crystal  case  theory  remark  result
aqueous-phase reaction in which ClO⁻ oxidizes the Ge-Ge bond of the germanium model cluster GeH2(GeH3)-GeH3  3 further explicit waters, etchant at 1 mol/L, one-step oxidation  LC-ωPBE-D3(BJ)/SMD//B3LYP-D4  this method missed its lab check  Gibbs energy change ΔG for forming the prereaction complex from the separated reactants at 25 °C 28.8 kJ/mol; Gibbs energy of the transition state relative to the separated reactants (2 Ge-O bonds form, Ge-Ge breaks and O-Cl breaks, 25 °C) 161.1 kJ/mol; ΔG(separated reactants → product complex) at 25 °C -302.4 kJ/mol
H3PO4 attack on a Si(OH)2F-OSiH3 cluster representing SiO2 with Si–O bond rupture in aqueous medium  3 further explicit waters, etchant at 1 mol/L, associative path  LC-ωPBE-D3(BJ)/SMD//B3LYP-D4  this method missed its lab check  Gibbs energy change ΔG for forming the prereaction complex from the separated reactants at 25 °C 17.5 kJ/mol; ΔG of TS1 for Si-O bond formation at 25 °C with respect to the separate reactants 38.9 kJ/mol; Gibbs free energy of the intermediate (adduct) relative to the separated reactants at 25 °C 30.7 kJ/mol; Gibbs free energy ΔG at 25 °C of the second transition state, in which the Si–O bond breaks and H is transferred, referenced to infinitely separated reactants 69.2 kJ/mol; ΔG(separated reactants → product complex) at 25 °C 25.1 kJ/mol
the aqueous cleavage of the Si-O bond of Si(CH(CH3)2)(OH)2-OSiH3 (a cluster model of a low-k film or a silane's monolayer) by acid hydrolysis with H3O⁺  3 further explicit waters, etchant at 1 mol/L, associative path  ωB97M-V/SMD//B3LYP-D4  this method missed its lab check; probably too high, as the hydronium must stay beside the bond  Gibbs energy change ΔG for forming the prereaction complex from the separated reactants at 25 °C 33.0 kJ/mol; Gibbs free energy of the intermediate (adduct) relative to the separated reactants at 25 °C 94.7 kJ/mol; ΔG(separated reactants → product complex) at 25 °C 49.5 kJ/mol
the aqueous cleavage of the Si-N bond of Si(OSiH3)2(OH)-NHSiH3 (a cluster model of silicon oxynitride) by F⁻  3 further explicit waters, etchant at 1 mol/L, associative path  ωB97M-V/SMD//B3LYP-D4  this method missed its lab check  Gibbs energy change ΔG for forming the prereaction complex from the separated reactants at 25 °C 22.6 kJ/mol; ΔG of TS1 for Si-F bond formation at 25 °C with respect to the separate reactants 34.9 kJ/mol; Gibbs free energy at 25 °C of adduct intermediate Int1 referenced to the infinitely separated reactants 21.8 kJ/mol; TS2 free energy referenced to the free reactants (H-transfer step, T = 25 °C) 66.0 kJ/mol; relative free energy at 25 °C of the adduct formed as the second intermediate, with the sum of the isolated reactants set to zero 58.2 kJ/mol; free energy of the H-transfer transition state TS3 relative to the isolated reactants at 25 °C 59.2 kJ/mol
WO2(OH)–OWO2OH + H2O (aqueous W–O cleavage assisted by NH3, WO3 cluster model)  3 further explicit waters, etchant at 1 mol/L, hydrolysis  ωB97M-V/C-PCM//B3LYP-D4  this method missed its lab check; includes the metal's uptake of water; the metal may hold too few waters; forms with a further bridge, which can be much lower, were left out  Gibbs energy change ΔG for forming the prereaction complex from the separated reactants at 25 °C -111.6 kJ/mol; ΔG‡ (W–O cleavage, 25 °C, vs. separated reactants) -50.6 kJ/mol; ΔG(separated reactants → product complex) at 25 °C -53.7 kJ/mol
aqueous-phase silicon–oxygen bond scission by F⁻ in silicon oxynitride modeled as the Si(NH2)3-OSiH3 cluster  3 further explicit waters, etchant at 1 mol/L, associative path  ωB97M-V/SMD//B3LYP-D4  this method missed its lab check  Gibbs energy change ΔG for forming the prereaction complex from the separated reactants at 25 °C 35.7 kJ/mol; ΔG of TS1 for Si-F bond formation at 25 °C with respect to the separate reactants 52.6 kJ/mol; Gibbs free energy of the intermediate (adduct) relative to the separated reactants at 25 °C 31.4 kJ/mol; Gibbs energy of the Si–O cleavage transition state (TS2) at 25 °C measured from the reactants at infinite separation 69.3 kJ/mol; ΔG(separated reactants → product complex) at 25 °C 11.0 kJ/mol
HCl attack on a Si(OH)F2-OSiH3 cluster representing SiO2 with Si–O bond rupture in aqueous medium  3 further explicit waters, etchant at 1 mol/L, its parts already together, associative path  r2SCAN-D4/SMD//B3LYP-D4  this method missed its lab check  Gibbs energy change ΔG for forming the prereaction complex from the separated reactants at 25 °C 14.4 kJ/mol; ΔG of TS1 for Si-Cl bond formation at 25 °C with respect to the separate reactants 51.6 kJ/mol; Gibbs free energy of the intermediate (adduct) relative to the separated reactants at 25 °C 47.9 kJ/mol; Gibbs free energy ΔG at 25 °C of the second transition state, in which the Si–O bond breaks and H is transferred, referenced to infinitely separated reactants 89.0 kJ/mol; ΔG(separated reactants → product complex) at 25 °C 54.1 kJ/mol
the aqueous oxidation of the Si-Si bond of Si(SiH3)3-SiH3 (a cluster model of silicon) by H2O2  3 further explicit waters, etchant at 1 mol/L, multistep oxidation  PBE0-D3(BJ)/SMD//B3LYP-D4  this method missed its lab check  Gibbs energy change ΔG for forming the prereaction complex from the separated reactants at 25 °C 29.3 kJ/mol; Gibbs energy of the uncleaved intermediate referenced to infinitely separated reactants at 25 °C 97.6 kJ/mol; ΔG(TS2) vs. separated reactants (Si–O formation, Si–Si and O–O scission, H transfer, 25 °C) 115.2 kJ/mol; ΔG(separated reactants → product complex) at 25 °C -413.7 kJ/mol